At the MS2 level, C15 Laves phase V2Ta shows a C33 of 267 GPa, a C44 of 32.1 GPa and a C66 of 32.1 GPa.